Simulation summary

CaCuOTe [Pmmm, #47] by MACE-MPA-0 (machine-learned potential) (remark: without LO-TO splitting) => highest optical phonon frequency at Γ 345 cm^-1
NiSi2 [Fm-3m], -3% uniaxial strain along [001], other dimensions held by GGA-PBEsol (remark: without LO-TO splitting) => highest optical phonon frequency at Γ 375 cm^-1